Computed values

Formula, Space group, System, Method, Remark, Result, experiment
inverse spinel diiron nickel tetraoxide, "Imma, No. 74", "Cu atom occupying a Ni lattice site (Cu_Ni), 1 out of 4", r²SCAN, doubtful, substitution energy 1.11 eV, -
monoclinic Cd3Al2GaAs3Se3, "Cm, No. 8", -, OFR2, -, "hole conductivity effective mass (directional harmonic mean) 0.196 m_e; E_mix (ref. CdAlAsSe and CdGaAsSe, both R3m) 0.756 meV/atom", -
orthorhombic Ag5Sn(100) surface, "Cmmm, No. 65", 4.2-Å-thick slab, WC, -, γ_surf 1.10 J m⁻², -
orthorhombic ordered W0.5Mo0.5Se0.5Te1.5, "Pmn21, No. 31", "2D sheet, 1-layer slab", r2SCAN+rVV10, -, mean NN distance 2.628 Å; thickness d from the bottommost to the topmost atom 3.670 Å; lattice parameter a 3.475 Å; lattice parameter b 6.021 Å, -
SrRhAuGa2, P4/nmm, "(110) surface, 6.5 Å film", HSE06, -, E_vac − EF 3.50 eV, -
K3TiNb2O9, P-3m1, "neutral K vacancy (site 2 of 2), 30-atom cell, from the pure elements", rVV10, doubtful: it includes the strain energy of another functional's geometry, formation enthalpy 4.67 eV, -
Ag2HgGeSe4, I-42m, "(100) surface, 11.8 Å film", HSE06, -, ionization energy 6.49 eV, -
CaTaN2, R-3m, "(11-20) surface, 9.4 Å film", MVS, -, electronic density of states near the Fermi level (within about 0.2 eV) 0.222 states/eV per atom, -
trigonal SrFeO6I, "P312, No. 149", "S atom occupying an I lattice site (S_I), 1 out of 6", r²SCAN, not the ground state, lattice parameter a 5.141 Å; unit-cell parameter c 5.341 Å; average distance from the dopant site to its 6 nearest neighbors 1.673 Å; relative change in volume per atom -2.510 %, -
Mg2MoInO6, R3, "Ca substituting for Mg (site 1 of 2), 1 in 8", MVS, -, net spin magnetic moment per cell 4 μB; maximum atom-resolved spin moment 0.877 μB, -
In6AsSb5, P4mm, "Sn substituting for In (next to 2 In and 8 Sb), 1 in 12", BEEF-vdW, doubtful, electronic density of states near the Fermi level (within about 0.4 eV) 0.466 states/eV per atom, -
monoclinic dibismuth tetroxide, "C2/c, No. 15", "Zr atom occupying a Bi lattice site (Zr_Bi) (6-fold site), 1 out of 12", HSE06, "doubtful: the run may have ended in a false, metastable or unconverged electronic or spin state", theoretical width of the largest electronic gap close to EF 2.298 eV; theoretical ε(lowest unoccupied) − ε(highest occupied) 0.000 eV, "undoped BiO2 (monoclinic, C2/c): optical gap = 2.0 eV (powder, UV-Vis diffuse reflectance)"
tetragonal Fe5Co3PdNi(110) surface, "P4mm, No. 99", 7.6-Å-thick slab, HISS, doubtful, spin polarization P close to the Fermi level -2.17 %, -
trigonal La2Pd3NiGa2, "P3m1, No. 156", -, PBEsol, -, electronic density of states near the Fermi level (within about 0.4 eV) 0.583 states/eV per atom, -
B2 rhodium aluminide, -, "Mo atom occupying an Al lattice site (Mo_Al), 1 out of 16", PBEsol, -, electronic density of states near the Fermi level (within about 0.4 eV) 0.501 states/eV per atom; spin polarization P close to the Fermi level 16.55 %; maximum atom-resolved spin moment 1.041 μB, -
tetragonal LaPd4Sn6(001) surface, "I-42m, No. 121", 15.0-Å-thick slab, r2SCAN+D3(BJ), -, E_vac − EF 4.36 eV, -